DFT results

[r²SCAN+D3(BJ)] rhombohedral CsAcSeTe in R3m, No. 160: mean electronic relative permittivity = 4.782, long-wavelength refractive index (mean over directions) = 2.187, birefringence (extraordinary less ordinary index) = -0.203
[HSEsol] NbTaSi2C4 in P3m1, -2.4% uniaxial strain along [11-20]: lowest optical phonon at the zone centre (negative if imaginary) = 79.18 cm⁻¹
[WC] hexagonal Rb2Zn2PAs in P-6m2, No. 187: energy of formation = -0.42 eV/atom
[vdW-DF3-opt2] PtS2Cl2 in C2/m, +1.6% uniaxial strain along [010]: calculated band gap = 0.68 eV
[mBEEF] cubic CuPbSb in P213, No. 198: calculated band gap = 0.00 eV
[HSE06+BSE] tetragonal BaSrF2Br2 in P4mm, No. 99: refractive index at 589 nm with excitons = 1.938
[r²SCAN+D3(BJ)-ATM] tetragonal Rb2TlTaSe4 in I-42m, No. 121: volume = 33.6 Å³/atom
[r²SCAN+rVV10] orthorhombic Al4CS2O2 in Cmc21, No. 36: hole mass (harmonic mean over directions) = 0.681 m_e